r2SCAN+rVV10 predicts that lead monosulfide (P2_1/m) has an E_f of -0.57 eV atom⁻¹. In the lab, PbS (Fm-3m) shows a formation enthalpy of -100.4 kJ/mol (298 K).

DFT (r2SCAN) gives Y3ZnGa2 (P4/mmm) a volume of 22.6 Å³/atom.

DFT (r2SCAN) gives CaBeAsF (P4/nmm) a NN Ca–F separation of 2.32 angstrom and a NN Be–As separation of 2.33 angstrom.

DFT (r2SCAN) gives LiCuHfSe3 (P2_1/m) a ΔE(VB1–VB2) of 0.31 eV.

DFT (r2SCAN) gives ScRh2Bi (Fm-3m) an electronic DOS at the Fermi energy of 1.30 per eV per atom.

r2SCAN+rVV10 predicts that C7H6S5 (P-1) has a hole effective mass at 9° from the b axis of 2.5 m₀, a hole eff. mass (27° from [101]) of 4.3 m₀ and a hole eff. mass (15° from [10−1]) of 16 m₀.

DFT (r2SCAN) gives ZrCo2GaAl4 (I4/mmm) a n(Zr 4d) per atom summed over filled states of 3.4, a normalized first moment of the occupied Zr 4d projected density of states about EF of -2.19 eV, a n(Co 3d) per atom summed over filled states of 8.1, a normalized first moment of the occupied Co 3d projected density of states about EF of -1.88 eV, a n(Ga 4s) per atom summed over filled states of 1.1 and a normalized first moment of the occupied Ga 4s projected density of states about EF of -6.28 eV.

DFT (r2SCAN) gives MnFeAl2 (P4/mmm) an electronic DOS at the Fermi energy of 0.46 per eV per atom.

DFT (r2SCAN) gives Ca2AuAs2 (C2/m) a σ_abs/V for a small spherical nanoparticle in water at λ = 400–700 nm of 11 μm²/μm³ and a σ_abs/V for a small spherical nanoparticle in water at λ = 700–1350 nm of 2.5 μm²/μm³.

DFT (r2SCAN) predicts that Mg2SbN (P6_3/mmc) has an imaginary part of the interband dielectric function at 3 eV of 5.3 and an imaginary part of the interband dielectric function at 5 eV of 8.7.

DFT (r2SCAN) gives Ca3Pt4Sn4 (I-43m) an electric field gradient Vzz at Ca of -4.57 ×10²¹ V/m², an asymmetry parameter η of the Ca EFG tensor of 0.00, a magnitude of e²qQ/h at the Ca site of 4.51 MHz, a maximum calcium nuclear quadrupole resonance (NQR) frequency of 0.966 MHz, an electric field gradient Vzz at Sn of -20.6 ×10²¹ V/m² and an asymmetry parameter η of the Sn EFG tensor of 0.00.

r2SCAN+rVV10 predicts that Na2AgCaBr5 (Cmc2_1) has a NN Ag–Br separation of 2.64 angstrom, a NN Ca–Br separation of 2.85 angstrom and a NN Na–Br separation of 2.96 angstrom.